Simulation summary

According to TM, Cl substituting for S (site 2 of 4) in MnSb2S4 in P-1 (1 in 16) (remark: not the ground state; doubtful: it includes the strain energy of another functional's geometry) has a substitution energy of 0.41 eV.
According to DFT (PBEsol), a neutral chromium vacancy defect (VCr) in Cr₄TaTi in F4̄3m, no. 216 (24-atom cell, from the pure elements) has a formation enthalpy of 3.26 eV.
At the DFT-LDA level, the (100) SnIrBaGe surface in P4/nmm, no. 129 (6.3 Å film) (remark: doubtful) shows a work function of 2.67 eV.
At the v2-sregTM level, Bi substituting for Ge in Ba2Ga3Al4Ge in P-4m2 (1 in 4) shows a density of states within about 0.4 eV of the Fermi energy of 0.270 states/eV per atom.